{"compound": "MnFeV4O12", "space_group": "C2", "method": "r2SCAN+U", "rigidity modulus [GPa]": 26.5, "Young modulus [GPa]": 69.1, "lateral contraction ratio ν": 0.30, "crystallographic density Dx [g/cm³]": 3.38, "incompressibility K [GPa]": 57.6, "universal elastic anisotropy (AU)": 0.21}
{"compound": "Pd7Cu", "space_group": "Fm-3m", "method": "r²SCAN", "rigidity modulus [GPa]": 57.9, "Young modulus [GPa]": 157, "lateral contraction ratio ν": 0.35, "crystallographic density Dx [g/cm³]": 11.5, "incompressibility K [GPa]": 180, "universal elastic anisotropy (AU)": 1.4}
{"compound": "BiIr2O6", "space_group": "P-31m", "method": "r²SCAN", "rigidity modulus [GPa]": 58.9, "Young modulus [GPa]": 156, "lateral contraction ratio ν": 0.32, "crystallographic density Dx [g/cm³]": 9.91, "incompressibility K [GPa]": 134, "universal elastic anisotropy (AU)": 0.79}
{"compound": "Nb4Ta3W4", "space_group": "C2/m", "method": "r²SCAN", "rigidity modulus [GPa]": 59.3, "Young modulus [GPa]": 164, "lateral contraction ratio ν": 0.38, "crystallographic density Dx [g/cm³]": 14.6, "incompressibility K [GPa]": 229, "universal elastic anisotropy (AU)": 0.40}
{"compound": "CoIn4RhSr2", "space_group": "Amm2", "method": "r²SCAN", "rigidity modulus [GPa]": 26.2, "Young modulus [GPa]": 66.4, "lateral contraction ratio ν": 0.27, "crystallographic density Dx [g/cm³]": 6.78, "incompressibility K [GPa]": 45.5, "universal elastic anisotropy (AU)": 1.1}
{"compound": "Ca2Zn2Al", "space_group": "Immm", "method": "r²SCAN", "rigidity modulus [GPa]": 33.7, "Young modulus [GPa]": 81.9, "lateral contraction ratio ν": 0.22, "crystallographic density Dx [g/cm³]": 3.46, "incompressibility K [GPa]": 47.7, "universal elastic anisotropy (AU)": 0.65}
{"compound": "MgRu5Ta4", "space_group": "P4/mmm", "method": "r²SCAN", "rigidity modulus [GPa]": 77.7, "Young modulus [GPa]": 208, "lateral contraction ratio ν": 0.34, "crystallographic density Dx [g/cm³]": 13.3, "incompressibility K [GPa]": 210, "universal elastic anisotropy (AU)": 0.48}
{"compound": "In4La5Y", "space_group": "P4/mmm", "method": "r²SCAN", "rigidity modulus [GPa]": 20.8, "Young modulus [GPa]": 54.2, "lateral contraction ratio ν": 0.30, "crystallographic density Dx [g/cm³]": 6.38, "incompressibility K [GPa]": 45.7, "universal elastic anisotropy (AU)": 3.1}
{"compound": "Ba5O11Ta2", "space_group": "C2/c", "method": "r²SCAN", "rigidity modulus [GPa]": 39.2, "Young modulus [GPa]": 102, "lateral contraction ratio ν": 0.30, "crystallographic density Dx [g/cm³]": 6.95, "incompressibility K [GPa]": 80.8, "universal elastic anisotropy (AU)": 0.47}
{"compound": "AgAl2CuSe4", "space_group": "I-42m", "method": "r²SCAN", "rigidity modulus [GPa]": 23.3, "Young modulus [GPa]": 62.6, "lateral contraction ratio ν": 0.34, "crystallographic density Dx [g/cm³]": 4.88, "incompressibility K [GPa]": 66.3, "universal elastic anisotropy (AU)": 0.75}
{"compound": "TiNb11", "space_group": "Cmmm", "method": "r²SCAN", "rigidity modulus [GPa]": 23.7, "Young modulus [GPa]": 68.0, "lateral contraction ratio ν": 0.43, "crystallographic density Dx [g/cm³]": 8.25, "incompressibility K [GPa]": 168, "universal elastic anisotropy (AU)": 3.0}
{"compound": "BaO8P2Zr", "space_group": "P-3m1", "method": "r²SCAN", "rigidity modulus [GPa]": 42.5, "Young modulus [GPa]": 106, "lateral contraction ratio ν": 0.25, "crystallographic density Dx [g/cm³]": 3.82, "incompressibility K [GPa]": 64.2, "universal elastic anisotropy (AU)": 0.82}
{"compound": "InIrO6Ti", "space_group": "P42nm", "method": "r²SCAN", "rigidity modulus [GPa]": 89.5, "Young modulus [GPa]": 237, "lateral contraction ratio ν": 0.32, "crystallographic density Dx [g/cm³]": 7.33, "incompressibility K [GPa]": 222, "universal elastic anisotropy (AU)": 1.7}
{"compound": "Ru3PtAl4", "space_group": "R-3m", "method": "r²SCAN", "rigidity modulus [GPa]": 132, "Young modulus [GPa]": 330, "lateral contraction ratio ν": 0.25, "crystallographic density Dx [g/cm³]": 9.41, "incompressibility K [GPa]": 222, "universal elastic anisotropy (AU)": 0.00}
{"compound": "AuInSr3", "space_group": "C2/m", "method": "r²SCAN", "rigidity modulus [GPa]": 11.7, "Young modulus [GPa]": 30.5, "lateral contraction ratio ν": 0.30, "crystallographic density Dx [g/cm³]": 5.19, "incompressibility K [GPa]": 25.6, "universal elastic anisotropy (AU)": 1.0}
{"compound": "AuCa2NZn", "space_group": "P21/m", "method": "r²SCAN", "rigidity modulus [GPa]": 26.4, "Young modulus [GPa]": 69.4, "lateral contraction ratio ν": 0.31, "crystallographic density Dx [g/cm³]": 6.16, "incompressibility K [GPa]": 62.0, "universal elastic anisotropy (AU)": 0.87}